Calculated properties

Rh₃Li₂NaO₆ (C2/m, monoclinic) was studied in DFT-r2SCAN (remark: doubtful), where its hole effective mass (harmonic mean over directions) equals 3.259 m₀. Within AM05, the (112̄0) Al₄PAs₂Sb surface (R3m, rhombohedral) (film thickness 4.1 Å) is found to have a CBM depth below vacuum of 3.5 eV. A two-dimensional (2D) nanosheet of CdGeBr₂Cl₄ was studied in DFT-PBE, where its conduction-band effective mass equals 2.31 m₀. Within DFT (LDA), the (112̄0) Ca₃S₂Se surface (P6̄m2, hexagonal) (film thickness 8.0 Å) (remark: doubtful: it includes the strain energy of another functional's geometry) is found to have a surface energy per unit area of 0.9 J m-2. Within DFT-PBEsol, a substitutional Bi impurity at the Sn site (BiSn) in GeSiCSn (P3m1, trigonal) (substitution level 1/9) is found to have a lattice parameter along the a axis of 3.725 Å, a lattice constant c of 6.195 Å, a mean distance between the dopant and its 3 nearest neighbours of 2.457 Å and a relative change in mean atomic volume of 1.452 %. A neutral Si antisite on the Ni site (SiNi) in NiCoSi₄ (R3̄m, rhombohedral) (24-atom simulation cell, with respect to the elemental phases) was studied in DFT-r2SCAN, where its defect formation enthalpy ΔHf equals 3.5 eV. Within PW91, the (110) cubic double perovskite MoCaBa₂O₆ surface (film thickness 5.9 Å) is found to have a computed minimum vertical band gap of 2.690 eV. The (11-20) surface of Ni2SSe (P-6m2) (5.3 Å film) was studied in DFT-PBEsol, where its surface energy per unit area equals 0.6 J m-2. A neutral H interstitial (Hᵢ) in rooseveltite (BiAsO₄) (24-site supercell) was studied in DFT-r2SCAN, where its computed largest gap near EF equals 1.534 eV and its computed highest occupied to lowest unoccupied eigenvalue gap equals 1.250 eV. A two-dimensional (2D) nanosheet of Nb₃Se₂S₄ (P1, triclinic) (2L) was studied in DFT-PBE, where its D(E) averaged from about 0.2 eV below to about 0.2 eV above EF equals 0.839 states/eV per atom. Within HSE06@PBE, the (100) ordered Sn₀.₅Si₀.₅O₂ surface (P2₁, monoclinic) (film thickness 9.3 Å) is found to have a VBM depth below vacuum of 9.5 eV. As substituting for Se in Sn3S4Se2 (P-3m1) (1 in 8) was studied in PBE+D3(BJ) (remark: doubtful), where its cell spin magnetic moment equals 0.238 μ_B and its largest local spin magnetic moment μ_spin equals 0.053 μ_B. A sheet of GaTaTe4 (P2/m) (3 layers) was studied in PBE+rVV10L, where its D(E) averaged from about 0.2 eV below to about 0.2 eV above EF equals 0.487 states/eV per atom. Within PET-OMat-S+D3(BJ) (machine-learned potential), TiPbCl₃I₃ (P3, trigonal) (remark: without LO-TO splitting) is found to have an ω_max(Γ) of 326 cm-1. the (100) ordered W₀.₄Mo₀.₆ surface (C2/m, monoclinic) (film thickness 12.8 Å) was studied in DFT-PBEsol, where its surface energy per unit area equals 3.4 J m-2. Within vdW-DF-cx, the (110) zinc-blende BiGa surface (F4̄3m, cubic) (film thickness 4.5 Å) is found to have a VBM depth below vacuum of 4.2 eV. the (001) Fe₆Mn surface (C2/m, monoclinic) (film thickness 16.9 Å) was studied in SevenNet-l3i5 (machine-learned potential), where its surface energy per unit area equals 2.6 J m-2. Within DFT-PBE, a neutral Sn vacancy (site 1 of 2) in TiSn3O8 (Cmmm) (24-atom cell, from the pure elements) is found to have a defect formation enthalpy ΔHf of 10.1 eV. Within DFT-r2SCAN, tetragonal TlInTe2 (I4/mcm) is found to have a computed largest gap near EF of 0.918 eV and a computed highest occupied to lowest unoccupied eigenvalue gap of 0.918 eV. When TlInTe2 (I4/mcm) is measured, the band gap is 0.86 eV (indirect). Within DFT-PBE, a two-dimensional (2D) nanosheet of Al₃Se₂S is found to have a VBM depth below vacuum of 5.9 eV. A neutral Au vacancy in B2 AuMg (Pm-3m) (32-atom cell) was studied in DFT-PBEsol, where its mean radial displacement of the defect's first coordination shell (positive outward) equals -0.034 Å and its maximum host-atom displacement equals 0.034 Å. Within DFT (LDA), Al substituting for Si in β-Si3N4 (P63/m) (1 in 12) (remark: doubtful: the moment doesn't fit the electron count, so bands are partly filled on this k-mesh) is found to have a cell spin magnetic moment of 0.761 μ_B and a largest local spin magnetic moment μ_spin of 0.121 μ_B. Within r2SCAN+D3(BJ), a two-dimensional (2D) nanosheet of GaS (R3̄m, rhombohedral) (3L) is found to have a cleavage energy of 0.3 J m-2. Within HSE06@PBE, a two-dimensional (2D) nanosheet of BN (Fmm2, orthorhombic) (3L) is found to have a VBM depth below vacuum of 6.5 eV. Within DFT-r2SCAN, YF₃ (Pm3̄m, cubic) is found to have a conduction-band effective mass of 0.66 m₀. Within PET-MAD-S 1.6 (machine-learned potential), Au₅Li₂ (C2/m, monoclinic) is found to have a ΔHf of -0.3 eV atom⁻¹. BiSbScFeO₆ (R3, rhombohedral) was studied in DFT-HSE06, where its largest local spin magnetic moment μ_spin equals 4.176 μ_B. A neutral Mg vacancy (VMg) in ordered Mg₀.₅Zn₀.₅F₂ (Cmmm, orthorhombic) (24-site supercell) was studied in DFT (LDA), where its computed largest gap near EF equals 5.270 eV and its computed highest occupied to lowest unoccupied eigenvalue gap equals 0.000 eV. A neutral S vacancy (VS) (next to 3 Cd and 1 Hg) in ZnHgCdS₃ (P3m1, trigonal) (biaxial ε∥ = +2%, (0001) plane in the ordered lattice's basis, cell size 24 atoms, μi at pure-element values) was studied in WC (remark: doubtful: it includes the strain energy of another functional's geometry), where its defect formation enthalpy ΔHf equals 2.4 eV. Within PET-OMAD-S (machine-learned potential), a substitutional Sb impurity at the Si site (SbSi) (next to 1 C) in Si₃CGe₂ (P3m1, trigonal) (substitution level 1/12) is found to have an energy of substitution of 1.7 eV. the (001) diamond cubic Si surface (H-terminated 12.3 Å slab) was studied in DFT-PBE, where its slab thickness between the outermost non-H nuclei equals 10.89 Å and its minimum pair distance r_min (H atoms omitted) equals 2.356 Å. Within DFT-PBEsol, the (111) In₃Lu surface (Pm3̄m, cubic) (film thickness 10.4 Å) is found to have a work function φ of 4.1 eV.